Simulation summary

Compound & Symmetry & System & Method & Remark & Result \\
\hline
bare wurtzite ZnO(10-10) & - & surface O atom (bonded to 3 Zn, and to Al of the adsorbate; 0.2 Å below the adsorbate-free surface's top heavy atom) beside the adsorbed product of the step AlMe2* → AlMe* + Me* (earlier: AlMe3 monomer dissociates at its bond to Me), coverage 0.75 per nm² & r²SCAN ΔSCF on r²SCAN+rVV10 geometries & its lab check passed, but had no case like this; the product may have lower forms & O 1s BE (vs. E_vac of the adsorbate-free surface, one-point calibration to experiment) 535.24 eV; O 1s CLS relative to the substrate component -0.23 eV; O 1s CLS in the initial-state approximation, relative to the substrate peak -0.60 eV; O 1s final-state shift vs. the substrate line 0.37 eV \\
isolated Ti adatom at a close-packed step edge of Ag(100) & - & - & RPBE & the adatom is metastable, as it's lower once it enters or rearranges the surface & E_step − E_terrace (adatom at the lower step edge) -0.400 eV \\
Al7BN8 & Cm, #8 & point defect Fe_i, an ordered alloy, in the growth that favours it most, with chemical potentials relative to the elements of 0 eV for Fe & r²SCAN with HSE06 band edges & a lower state may be missing; the defect may not keep this charge in a larger cell; an unsure finite-size correction; not checked against measurements & defect formation energy of the +4 charge state for E_F at the valence band edge -1.44 eV \\
diamond cubic Si & Fd-3m, #227 & F_i–O_i complex, net spin 0 μB at charge +1 and 1 μB at charge 0 & DD-r²SCAN + one-dimensional multiphonon theory with HSE06 coupling & one charge is never the lowest (negative U); such values missed their lab check badly, and real capture can be far faster & σ_p(T = 300 K) for direct multiphonon capture of a hole at a defect of charge 0 4.4e-18 cm² \\
Ta adatom on bare WC(0001), W-terminated & - & - & rev-vdW-DF2 & the same calculation in r2SCAN+rVV10 missed its lab check on barriers & lowest-barrier direction's hop activation energy 0.391 eV \\
cubic BN (F-43m) with a 1.56% S fraction on the N sublattice (1.3×10²¹ cm⁻³) & - & periodic array of neutral dopants, at the undoped r2SCAN lattice, no spin-orbit coupling & LAK on r²SCAN geometries & not checked against measurements & E_F relative to the CB edge (undoped host, equal number of excess electrons, jellium countercharge) 0.468 eV \\
surface reaction SiBr3N(CH3)2* → SiBr2N(CH3)2* + Br* over ZrSi2(021), Si-terminated, axes c < a < b & - & - & RPBE//rev-vdW-DF2 & - & transition-state energy relative to the gas-phase reactant 0.93 eV \\
hydrogen abstraction from NH3* by hfac* yielding NH2* and Hhfac* on the (100) face of iridium & - & Hhfac: hexafluoroacetylacetone (enol), hfac: hexafluoroacetylacetonate & harmonic transition-state theory on optB88-vdW//rev-vdW-DF2 & the same calculation in rev-vdW-DF2 missed its lab check on barriers; a lower minimum lies just before the saddle & log10 of the forward rate constant in s⁻¹ at 200 °C, per site at unit coverages 2.8; log10 of the forward rate constant in s⁻¹ at 300 °C, per site at unit coverages 4.4; log10 of the forward rate constant in s⁻¹ at 400 °C, per site at unit coverages 5.5 \\
gaseous CoCp(NMe3) & - & name: (cyclopentadienyl)(trimethylamine)cobalt & binary-encounter-Bethe (BEB) theory on G0W0 levels//ωB97X-D3(BJ) & not checked against measurements & Maxwell-averaged electron ionisation rate coefficient ⟨σv⟩ at T_e = 2 eV 2.4e-15 m³/s; Maxwell-averaged electron ionisation rate coefficient ⟨σv⟩ at T_e = 3 eV 1.1e-14 m³/s; Maxwell-averaged electron ionisation rate coefficient ⟨σv⟩ at T_e = 5 eV 5.2e-14 m³/s; Maxwell-averaged electron ionisation rate coefficient ⟨σv⟩ at T_e = 10 eV 2.2e-13 m³/s \\
α-GaN & - & As_N–Be_Ga complex, charge +1, Cs symmetry, local vibrational mode: the 4th highest of 7, in a phonon gap & r2SCAN & the structure may be metastable in r2SCAN; the structure changed as it relaxed & mode kinetic energy fraction on N at 1.70 Å from the defect Be atom (higher value of 2 such neighbors) 0.24; KE(N)/KE(mode) for N at 1.70 Å from defect Be (lower ratio of 2 such atoms) 0.22; modal KE fraction (N neighbour, 1.71 Å from defect Be) 0.17; mode kinetic energy fraction on the defect Be 0.11 \\
amorphous In-Ga-Zn oxide (In:Ga:Zn = 1:1:4) & - & Zn atom (bonded to 4 O; 3.72 Å from the defect) at interstitial H (charge -1; as a hydroxyl; nearest metals Zn at 2.3 Å, Zn at 2.7 Å, Zn at 2.7 Å, Ga at 2.8 Å and In at 2.8 Å) & LAK on r²SCAN geometries & such values missed their lab check; a learned potential made the glass; metals trap two of the electrons, and in HSE06 such forms are almost never as stable as charge +1; includes a lasting rearrangement of the glass & electric quadrupole interaction constant C_Q(⁶⁷Zn) -23.8 MHz \\
hexagonal La2O3 & - & Al_La–F_O complex, charge +1, at a 6-fold site of O, Cs symmetry, local vibrational mode: the 2nd highest of 4 & r2SCAN & - & mode kinetic energy fraction on the defect Al 0.43; mode kinetic energy fraction on O at 1.80 Å from the defect Al atom (higher value of 2 such neighbors) 0.26; KE(O)/KE(mode) for O at 1.80 Å from defect Al (lower ratio of 2 such atoms) 0.24; vibration angle of the defect's Al atom with respect to the c-axis 90 ° \\
amorphous In-Ga-Zn oxide (In:Ga:Zn = 4:1:1) & - & O atom (bonded to 2 In, 1 Ga and 1 Zn at 1.92 to 2.25 Å), defect-free, quenched sample 7 & r2SCAN & such values missed their lab check; a learned potential made the glass & ¹⁷O NMR quadrupolar coupling parameter C_Q -2.37 MHz; quadrupole asymmetry parameter η 0.27 \\
one additional N atom incorporated in an amorphous MoN matrix & - & in one cell, at the most stable site, with nearby atoms Mo 2.08, Mo 2.10, Mo 2.10, Mo 2.19, Mo 2.26, Mo 2.34 Å away & r2SCAN & a learned potential made the glass & frequency of the lowest of three localized N vibrations with the host held fixed 399 1/cm; vibrational wavenumber of N in the frozen host (intermediate of three modes) 469 1/cm; ω_max of the three N vibrational modes in the frozen-host approximation 640 1/cm \\
clean Pt(111) & - & ordered monolayer of the phosphonic acid C6H7O3P (R-PO(OH)2 → RPO3* + H2, R = phenyl), 4.28 molecules per nm², 2 per cell & BEEF-vdW on rev-vdW-DF2 geometries & this kind of calculation missed its lab check; such changes were mostly too negative & work function shift ΔΦ on coating -1.59 eV \\
reaction Ru(Me-amd)2(CO)2(g) + 1/2 O2(g) → Ru(s) + 2 CH3NC(CH3)NCH2(g) + 2 CO(g) + H2O(g) & - & Me-amd: N,N'-dimethylacetamidinate & optB88-vdW//rev-vdW-DF2 & this method missed its lab check, putting depositions too far uphill & ΔE_elec of reaction 2.25 eV; reaction Gibbs energy at 200 °C with all gaseous species at partial pressures of 1 bar -0.58 eV; reaction Gibbs energy at 300 °C with all gaseous species at partial pressures of 1 bar -1.11 eV; reaction Gibbs energy at 400 °C with all gaseous species at partial pressures of 1 bar -1.63 eV \\
reaction Hf(CH3O)(MeCp)2(NH2)* + H* → Hf(MeCp)2(NH2)* + CH3OH* on Hf/N-terminated HfN(100) & - & - & rev-vdW-DF2 & this method missed its lab check; the barrier may be too low, as DFT didn't follow the whole path; the barrier may be far too high, as the path may not begin at the reactant's lowest pose & E_a relative to separately adsorbed reactants 3.12 eV \\
Ti3AlC(001)/a-HfO2/Ti3AlC(001) MIM structure & - & added O atom (bonded to 6 Ti at 2.06 to 2.15 Å; 2.0 Å into the electrode from the electrode's outer plane) at O on C's site (2.0 Å into the electrode from the electrode's outer plane) in a stack & LAK ΔSCF on r²SCAN geometries & atoms' shifts narrowly missed their lab check; one small model of the interface; the stack's own moments are left out & O 1s BE (vs. E_F, calibrated to one measured line) 532.11 eV \\
Ti5Si3 & P63/mcm, #193 & point defect Y_Si & RPBE on r²SCAN geometries & not checked against measurements & Y impurity formation energy, referenced to bulk Y and bulk Si 5.24 eV \\
gas-phase formation of GaH2(C2H5) and BH2CH2CH3 from GaH(C2H5)2 and BH3 via ligand exchange & - & - & ωB97X-D3(BJ) & - & ΔS of reaction at 1 bar and 298 K 30.8 J/(mol K); ZPE contribution to the enthalpy of reaction 0.7 kJ/mol \\
In2O3 with an amorphous structure & - & In atom (bonded to 6 O; 2.53 Å from the defect) at an O vacancy (charge +2; the missing O was bonded to 4 In; nearest metals In at 2.4 Å, In at 2.4 Å, In at 2.4 Å, In at 2.5 Å and In at 3.1 Å) & HSE06 on r²SCAN geometries & such values missed their lab check, which had only other elements; a learned potential made the glass & nuclear quadrupole interaction constant C_Q(¹¹⁵In) 196 MHz \\
Rh(EtCp)(cod) adsorbed on Rh(211) precovered with 11.2 H per nm² & - & 1.78 nm² cell, cod: 1,5-cyclooctadiene & optB88-vdW//rev-vdW-DF2 & the same calculation in rev-vdW-DF2 missed its lab check on clean surfaces; an adsorbate's ring lies on the surface, and has nearly left its metal & adsorbate binding energy (negative = attractive) -2.27 eV \\
amorphous In-Ga-Zn oxide (In:Ga:Zn = 3:2:1) & - & O atom (bonded to 1 In, 1 Ga and 1 Zn; to 1 In, 1 Ga and 2 Zn without the defect; 2.77 Å from the defect) at an O vacancy holding one H (charge +1; as H on metal; the missing O was bonded to 1 In, 2 Ga and 1 Zn; nearest metals Ga at 1.8 Å, In at 2.0 Å, Ga at 2.6 Å, Zn at 3.1 Å and Ga at 3.2 Å) & r2SCAN & such values missed their lab check; a learned potential made the glass & ¹⁷O NMR quadrupolar coupling parameter C_Q 4.96 MHz; quadrupole asymmetry parameter η 0.06 \\
HfZrO4 & Pc & La on Hf's site next to La on Zr's site, an ordered alloy, in its lowest form at each charge & HSE06 & the pair may not be bound; not checked against measurements & Ω_rel for q = -2 with E_F at the valence-band maximum 29.2 Å3; relaxation volume for q = -2, E_F at the CBM 25.7 Å3; ∂E^f/∂ε_biax, (001) plane, tensile ε > 0, q = -2, E_F = VBM -494 meV/%; linear coefficient of E_f(ε) for uniaxial stress in the [100] direction, ε > 0 in tension, charge state -2, ε_F at the VBM -110 meV/% \\